Within r²SCAN, from the Fermi surface, Hg₂Te (space group P3̄m1, #164) is found to have a direction-averaged plasma frequency of 5.80 eV.

Mg₅Al₁₄Si₅P₂₄ (space group P1, #1) was studied in PBEsol, where its shear elastic modulus equals 39 GPa and its elastic modulus (E) equals 100 GPa.

Pd₅CuZn₃ (space group I4mm, #107) was studied in PBEsol, where its bulk resistivity at room temperature equals 3.8 μΩ cm.

Within r2SCAN, the MgIr₂O₄ (331) surface (space group Fd3̄m, #227) is found to have a work function Φ of 4.67 eV.